Crystal  Case  Functional  Remark  Bader charge of the Al atom [e]  Total Bader charge of the ligands [e]  Outward displacement of the Al atom [Å]  Length of the Al atom's shortest bond to the surface [Å]  Number of the Al atom's remaining bonds to the surface
α-AlF3(01-12) (CN = 5 site)  top Al atom (originally bonded to 5 F) carrying 2 OiPr (the surface has 2 F fewer), lateral cell area of 1.92 nm²  r2SCAN+rVV10  a state may be metastable  2.64  -1.60  0.17  1.77  4